Calculations on Hg3TeSe2 (Cc) with r²SCAN+rVV10 yield a volume per atom of 31 Å³ per atom.

Calculations on 2H delafossite silver aluminate with r²SCAN+rVV10, averaged at 300 K yield a direction-averaged hole mass of 2.56 m_0.

Calculations on Ag3AsSe3 (R3c) with r²SCAN+rVV10 yield a density of 6.55 g/cc, an energy relative to the most stable decomposition products of 20 meV atom⁻¹ and a cohesive energy of 3.06 eV atom⁻¹.

With DFT (r2SCAN), we obtain for the (110) surface of TiZr3Sr4O12 (P-1) a specific surface energy of 1.2 J/m².

Calculations on Ca2Pt2Si (Fdd2) with DFT (r2SCAN) yield a magnetic moment per atom of 0.0 μB/atom.

Calculations on Er2CuAl (P4/mmm) with DFT (r2SCAN) yield a formation energy of -0.4 eV atom⁻¹.

Measurements on Ge3N4 (P31c) find a density of 5.25 g/cm³ (α). Calculations on alpha-germanium nitride with r²SCAN+rVV10 yield a density of 5.27 g/cc, an energy relative to the most stable decomposition products of -199 meV atom⁻¹ and a cohesive energy of 4.71 eV atom⁻¹.

Calculations on the (0001) surface of rhombohedral aluminum carbide with band alignment in G0W0 (on r²SCAN's bands) yield a quasiparticle ionisation energy (IE) from G_0W_0 of 4.99 eV and a depth of the G0W0 quasiparticle conduction band edge below the vacuum level of 2.59 eV.

With DFT (r2SCAN), we obtain for the (20-1) surface of Zr8C2N3 (C2/m) a specific surface energy of 2.1 J/m².

Calculations on Mg7La4Ge6 (C2/m) with DFT (r2SCAN) yield a formation energy of -0.7 eV atom⁻¹.

Calculations on Ga2IrNi5 (Pbam) with DFT (r2SCAN) yield a current spin polarisation (positive for majority spin) of 13 %, a lowest plasma frequency ωp along any direction of 3.27 eV, an ωp (maximum over directions) of 3.87 eV, a resistivity–mean free path product of 13.2 10⁻¹⁶ Ω m², a minimum ρλ over the transport axes of 10.6 10⁻¹⁶ Ω m² and a ρλ along the worst axis of 15.0 10⁻¹⁶ Ω m².

With DFT (r2SCAN), we obtain for ZnNi2Ce2 (Immm) a volume per atom of 19 Å³ per atom.

Calculations on orthorhombic TiY2O5 (Pnma) with r²SCAN, with faces that a learned potential relaxed and DFT didn't yield a formation energy of a 5 nm nanoparticle from MLIP-relaxed slabs (no DFT relaxation) of -3.606 eV atom⁻¹.

With r²SCAN+rVV10, we obtain for In2Mg2S5 (P-3m1) (element: S) an energy to create one sulfur vacancy on a crystal facet of 2.64 eV.

With DFT (r2SCAN), we obtain for the (001) surface of CoBe15O16 (Cm) a specific surface energy of 1.4 J/m².

With r²SCAN+rVV10, we obtain for the neutral Te vacancy in InAgTeSe (I2_12_12_1) (Te-rich) a formation energy E_f of 1.9 eV.

With DFT (r2SCAN), we obtain for Ba2NbO(PO4)2F (P21) a magnetic moment per atom of 0.0 μB/atom.

With DFT (r2SCAN), we obtain for the neutral Mg vacancy in Ag2Mg3 (R-3m) (Mg-rich) a formation energy E_f of 0.1 eV.

Calculations on the (001) surface of α-gadolinium metaborate with DFT (r2SCAN) yield an ionization energy of 6.7 eV.

With DFT (r2SCAN), we obtain for the (110) surface of ZnHf (Pm-3m) (remark: on (110), next to Hf and Zn) an energy barrier for N2 dissociation from the molecularly adsorbed state (r²SCAN) of 0.70 eV.

With r²SCAN+rVV10, we obtain for Sr2CdIn3 (P3m1) a formation energy of -0.5 eV atom⁻¹.

With DFT (r2SCAN), we obtain for Bi3ScO6 (Iba2) a density of 7.79 g/cc and a cohesive energy of 4.63 eV atom⁻¹.

With DFT (r2SCAN), we obtain for KZn2F6 (P-31m) an elongation ratio of the Wulff shape of 1, a flatness of the Wulff polyhedron of 1.09, a fractional area of the dominant set of symmetry-equivalent faces on the Wulff polyhedron of 96 %, an area-averaged γ of the equilibrium crystal shape (ECS) of 0.27 J/m², an energy of formation of a 5 nm nanocrystal of -2.382 eV atom⁻¹ and a sphericity (Wulff construction) of 0.90.

Calculations on Pd3Te8 (R-3) with DFT (r2SCAN) (remark: with most of the surface rearranged) yield an elongation ratio of the Wulff shape of 1.14, a flatness of the Wulff polyhedron of 1, a fractional area of the dominant set of symmetry-equivalent faces on the Wulff polyhedron of 41 %, an area-averaged γ of the equilibrium crystal shape (ECS) of 0.30 J/m², an energy of formation of a 5 nm nanocrystal of -0.170 eV atom⁻¹ and a sphericity (Wulff construction) of 0.94.